First-principles data

crystal & space group & system & theory & remark & result \\
\hline
yttrium carbide (Y3C) & R-3c & - & OFR2 & - & computed band-gap energy 0.00 eV \\
Ti-Hf-Nb-In compound Ti6HfNb2In3 & Cmmm & - & DFT-PBEsol & - & cell length a 4.749 Å; lattice parameter b 14.18 Å; unit cell dimension c 6.446 Å; volumetric mass density 7.617 g/cc; mean NN distance 2.808 Å \\
YOsGe3 & I4mm & - & DFT-HSE06 & - & electronic DOS in a window of about ±0.2 eV centered on the Fermi energy 0.283 states/eV per atom \\
ordered Hg0.25Zn0.75Se0.5Te0.5 & P3m1 & under uniaxial strain of +1.5% in the [11-20] direction & DFT-HSE06 & - & computed band-gap energy 0.51 eV \\
ZrNb2ReS8 & P3m1 & +1.6% biaxial strain in the (0001) plane & rVV10 & - & mean atomic volume 20.9 Å³ per atom \\
ordered ZnS0.25Se0.25Te0.5 & P3m1 & - & revTPSS & doubtful: it includes the strain energy of another functional's geometry & E_form -0.47 eV/atom \\
Mn2CoGa & F-43m & - & mBEEF & - & electronic DOS in a window of about ±0.2 eV centered on the Fermi energy 0.325 states/eV per atom; average electron speed at the Fermi level 5.392 10⁵ m/s; degree of spin polarisation around E_F 40.15 %; highest spin magnetic moment among all atomic sites 3.641 Bohr magnetons \\
magnesium zinc cadmium telluride (MgZnCd5Te7) & Cm & - & DFT-r2SCAN & - & mean atomic volume 34.0 Å³ per atom \\
Bi3O2SbSe4 & Cm & - & r2SCAN+D3(BJ)-ATM & - & orientationally averaged effective hole mass (harmonic average) 0.688 m₀ \\
SnHfO3 & R3m & -4.5% biaxial strain in the (0001) plane, other dimensions held & DFT-r2SCAN & - & E(ε) − E(0) 75.63 meV atom⁻¹; mean in-plane stress σ_∥ (positive = tensile) -20.53 GPa \\
magnesium lead tin sulfide (MgPbSnS3) & P3m1 & - & DFT-PBEsol & without LO-TO splitting & highest phonon wavenumber at q = 0 (without LO–TO splitting) 275 cm^-1 \\
S5TeW3 & Cm & - & GFN1-xTB (tight binding) & doubtful: it relaxed to a cell whose proportions differ from the given one's by over 8%; without LO-TO splitting & highest phonon wavenumber at q = 0 (without LO–TO splitting) 430 cm^-1 \\
Ag2STe2 & C2/m & - & DFT (LDA) & - & electronic DOS in a window of about ±0.2 eV centered on the Fermi energy 0.437 states/eV per atom \\
ordered Ba0.5Sr0.5Cu & P4/mmm & - & DFT-PBEsol & - & bulk resistivity × MFP, directional mean 12.97 10⁻¹⁶ Ω m²; in-plane ρ_0 × λ (⊥ c) 12.33 10⁻¹⁶ Ω m²; c-axis resistivity scaling figure of merit (ρ_0λ) 14.46 10⁻¹⁶ Ω m²; isotropic Poisson ratio (VRH) 0.275; polycrystalline P-wave velocity 3.108 km/s; polycrystalline transverse sound velocity 1.731 km/s \\
ordered Ga0.2Sc0.8N & Imm2 & - & DFT-r2SCAN & doubtful & electron effective mass 0.95 m₀ \\
Pb4SSe3 & R-3m & - & DFT-PBEsol & - & cell length a 4.280 Å; unit cell dimension c 41.93 Å; volumetric mass density 8.223 g/cc; mean NN distance 3.016 Å \\